| Compound | Space group | Method | L* | a* | CIELAB b* (+ yellow, − blue) | CIE 1976 a,b chroma |
|---|---|---|---|---|---|---|
| Ti4AgC3 | P63/mmc | r2SCAN meta-GGA | 74 | 3 | 2 | 4 |
| BaAu2GaAl | P4/nmm | r2SCAN meta-GGA | 87 | 1 | 5 | 5 |
| hexagonal LaRhTl | P-62m | r2SCAN meta-GGA | 78 | -1 | 0.00 | 1 |
| C15 ZrV<sub>2</sub> | - | r2SCAN meta-GGA | 83 | 1 | 1 | 2 |
| Fe2CoNiN | P4/mmm | r2SCAN meta-GGA | 74 | 2 | 4 | 5 |
| YNi6Ge4 | P-6m2 | r2SCAN meta-GGA | 76 | 1 | 9 | 9 |
| IrPd4Pt4 | I4/mmm | r2SCAN meta-GGA | 89 | 0.00 | 4 | 4 |
| monoclinic Hf<sub>2</sub>Ni<sub>5</sub>Cu<sub>2</sub> | C2/m | r2SCAN meta-GGA | 81 | 1 | 6 | 6 |